{"formula": "Ti6InGaN2", "sg": "Fm-3m", "xc": "hybrid DFT (HSE06)", "formation energy [eV per atom]": -0.95}
{"formula": "Mo2IrCuAl2", "sg": "F222", "xc": "DFT-PBEsol", "formation energy [eV per atom]": -0.19}
{"formula": "MgAg2SnS4", "sg": "I-42m", "xc": "vdW-DF", "remark": "doubtful: it includes the strain energy of another functional's geometry", "formation energy [eV per atom]": -0.69}
{"formula": "Sc2NiAl", "sg": "Pmm2", "xc": "SCAN+rVV10", "formation energy [eV per atom]": -0.45}
{"formula": "Mg5HgO6", "sg": "P2/m", "xc": "DFT-PBEsol", "formation energy [eV per atom]": -2.31}
{"formula": "Cd2Hg2ZnS5", "sg": "Imm2", "xc": "PET-OMat-S (machine-learned potential)", "formation energy [eV per atom]": -0.46}
{"formula": "K2AlTlTe4", "sg": "I-42m", "xc": "DFT (LDA)", "formation energy [eV per atom]": -0.69}
{"formula": "ScZn5", "sg": "F-43m", "xc": "hybrid DFT (HSE06)", "formation energy [eV per atom]": -0.11}